Calculated properties

calcium borohydride diammoniate [No. 60]; HSE06; calculated E_g (monolayer): 6.45 eV
vanadium(IV) sulfide [No. 186]; HSE06; calculated E_g (monolayer): 0.90 eV